* NiAu2GeO4 [No. 10]: r2SCAN+U net magnetic moment 0.00 μB per atom